Simulation summary

r2SCAN+rVV10 run on 5-atom Cu cluster on hydroxylated α-Al2O3(0001), with 15.3 bridging OH per nm², energetically best mounded or standing shape finished: shortest Cu-Cu distance within the cluster = 2.24 Å, shortest distance to a surface O atom = 1.94 Å, net Bader charge on the cluster = 0.02 e, net Hirshfeld spin moment on the cluster = 0.9 μB, adhesion energy against the free cluster frozen in this shape (positive if bound) = 2.87 eV
a collision-limit estimate on ωB97M-V//PBE0-D3(BJ) run on the gas-phase reaction WF5(NEtMe) → WF5 + NEtMe (remark: not checked against measurements; unsure, as CCSD(T) disagrees) finished: log10 of an upper bound on the high-pressure rate constant in s⁻¹ (200 °C) = -11.0, log10 of an upper bound on the high-pressure rate constant in s⁻¹ (300 °C) = -5.6, log10 of an upper bound on the high-pressure rate constant in s⁻¹ (400 °C) = -1.7
r2SCAN+rVV10 run on P42/nmc-phase Hf0.25Zr0.75O2 whose cation sites are 6.25% Ba and whose O sites are 3.12% vacant, the vacancies compensating the dopant, fully relaxed, single Zr23Hf7Ba2O62 SQS (remark: this method missed its lab check; the tetragonal cell is distorted, and is tetragonal only on average; linear only in small fields) finished: mean static permittivity (at fixed strain) = 35.8, lowest principal static permittivity (at fixed strain) = 29.0, middle principal static permittivity (at fixed strain) = 34.9, highest principal static permittivity (at fixed strain) = 43.7
r2SCAN with spin–orbit coupling run on MoZrGe in Pnma, at the r2SCAN equilibrium geometry, lattice constants ordered b < a < c finished: ballistic conductance per area (across the (111) plane) = 0.296 ×10¹⁵ S/m²